Simulation summary

strained cells' levels (r2SCAN, without spin-orbit coupling) gives TlTaS3 [Pnma] (temperature: 600, bands: hse06, carriers: electrons, doping: 19) a CBM deformation potential E<sub>def</sub> of 1.9 eV.
r2SCAN+rVV10 gives AgS<sub>2</sub>Sb [R-3] a formation energy per atom of -0.2 eV/atom. When AgS2Sb (phase not stated) is measured, the formation enthalpy is -103 kJ/mol (298 K, EMF).
r2SCAN+rVV10 predicts that AgAl<sub>2</sub>Ga [R-3m] has a crystal density of 5.87 g/cc, an energy relative to competing phases of 42 meV per atom, a cohesive energy of 3.40 eV/atom and a total density of states (TDOS) at E<sub>F</sub> of 0.30 per eV per atom.
Boltzmann equation in PET-MAD, on a structure that the potential relaxed and DFT didn't gives Ga<sub>2</sub>N<sub>4</sub>ZnZr [P3m1] (temperature: 300) a mean LTC at 300 K (phonon Boltzmann equation, machine-learned force field) of 20.70 W m⁻¹ K⁻¹, a κ<sub>L</sub> along the highest-κ<sub>L</sub> direction (BTE, MLIP, 300 K) of 24.73 W m⁻¹ K⁻¹, a smallest eigenvalue of κ<sub>lat</sub> (ML potential, phonon BTE, T = 300 K) of 12.65 W m⁻¹ K⁻¹, a ratio of κ<sub>L</sub> along the most conductive direction to that along the least conductive at 300 K (Boltzmann transport, ML interatomic potential) of 1.95, an isotropic average of κ<sub>l</sub> at 300 K in the absence of isotopic disorder (MLFF-based Boltzmann transport calculation) of 22.13 W m⁻¹ K⁻¹ and an average phonon linewidth-to-frequency ratio at 300 K from the Boltzmann transport equation with a machine-learned interatomic potential of 1.38 %.
DFT (r2SCAN) predicts that a SSn<sub>2</sub>Te(010) slab [Pmn2<sub>1</sub>] has a γ<sub>surf</sub> of 0.1 J m⁻².
r2SCAN+DMFT at 600 K with no U on the anions and a fixed double counting gives As<sub>2</sub>Co<sub>2</sub>Cs [Amm2] a visible light transmittance of a 10 nm metal film (DMFT) of 51 %, a paramagnetic gap from the DMFT optics calculation of 0.0 eV, a ratio of DMFT to DFT optical spectral weight up to 0.5 eV of 96 %, a DMFT-calculated linear absorption coefficient for 5000 nm light of 24.5 per μm, a DMFT reflectance at 5000 nm of 73 % and a solar-weighted absorptance of a smooth, flat surface from dynamical mean-field theory of 58 %.
r2SCAN+rVV10 gives BaGe2Te2Se3 [I41/amd] a formation energy per atom of -0.7 eV/atom.
HSE06 with spin-orbit coupling where it matters, averaged at 300 K, over all directions predicts that Be<sub>3</sub>P<sub>2</sub> [I-42d] has an average effective mass of holes with the HSE06 hybrid functional of 0.36 m0.
Boltzmann equation in PET-MAD, on a structure that the potential relaxed and DFT didn't gives ZnSnO2F2 [Cmmm] (temperature: 300, grain: 20) a mean LTC in 20 nm grains at 300 K from Boltzmann transport calculations using a machine-learned force field of 4.94 W m⁻¹ K⁻¹.
DFT (r2SCAN) gives Al<sub>2</sub>O<sub>5</sub>Si [Pmmn] a r2SCAN high-frequency relative permittivity of 2.90.
DFT (r2SCAN) gives CoGa<sub>2</sub>Ru [Fm-3m] a formation energy per atom of -0.3 eV/atom.
DFT (r2SCAN) gives NSSc<sub>2</sub> [P6<sub>3</sub>/mmc] a shear modulus μ of 109 GPa and an elastic modulus of 262 GPa.
DFT (r2SCAN) predicts that AgCs<sub>2</sub>TaTe<sub>4</sub> [Fddd] has a magnetization M of 0.0 μ_B/atom.
DFT (r2SCAN) predicts that Al<sub>4</sub>N<sub>10</sub>ScTi<sub>5</sub> [P3m1] has a formation energy per atom of -1.8 eV/atom.
r2SCAN+rVV10 predicts that KVCl6 [C2/c] has a dn_avg/dP of 128.94 10⁻³ per GPa, a max. stress optical coefficient (SOC) of 159.66 per TPa, a largest longitudinal-mode acousto-optic figure of merit of 936.12 10⁻¹⁵ s³/kg and a max. Brillouin FOM (n⁷p²/ρv) of 9680 10⁻⁹ m² s/kg.
DFT (r2SCAN) gives a BPSi<sub>2</sub>(101) slab [I-42d] (remark: may be polar) a γ<sub>surf</sub> of 1.7 J m⁻².
PBEsol, with HSE06's band energies predicts that 2H epsilon-GaSe has a μ(m*<sub>DOS</sub>/m<sub>0</sub>)^(3/2) for holes of 55 cm²/Vs and a hole mobility μ<sub>h</sub> in the ab plane of 57 cm²/Vs.
hybrid DFT (HSE06) gives Sc2TiO5 [Cmcm] a calculated VBM–CBM gap of 4.9 eV.
r2SCAN+rVV10 predicts that BiCd<sub>2</sub>I<sub>4</sub>Sb [R3m] has a crystal density of 6.07 g/cc, an energy relative to competing phases of 31 meV per atom and a cohesive energy of 2.23 eV/atom.
r2SCAN+rVV10 predicts that the (21-30) surface of Rb3O [P63/mcm] has a work function φ of 1.9 eV.
DFT (r2SCAN) gives a Be<sub>4</sub>NbSc<sub>3</sub>Si<sub>4</sub>(0001) slab [P-3m1] a γ<sub>surf</sub> of 2.0 J m⁻².
HSE06, on the structure from r2SCAN gives Gd<sub>2</sub>O<sub>3</sub> [C2/m] a high-frequency dielectric constant ε<sub>∞</sub> of 4.06. Measurements on Gd2O3 (phase not stated) find an electronic permittivity of 4.4 (from n squared).
DFT (r2SCAN) predicts that In<sub>2</sub>O<sub>3</sub> [P2<sub>1</sub>/c] (non-spin-polarized) has a crystal density of 7.01 g/cc and a cohesive energy of 4.45 eV/atom. In experiments on In2O3 (Ia-3), the cohesive energy is 4.49 eV per atom. In experiments on In2O3 (cubic, Ia-3), the density is 7.18 g/cm³ (298 K).
r2SCAN+rVV10 gives a spinel N<sub>4</sub>Si<sub>3</sub>(311) slab (remark: may be polar) a γ<sub>surf</sub> of 3.5 J m⁻². In the lab, N4Si3 (phase not stated) shows a mean surface energy of 1.8 J/m² (clean powder).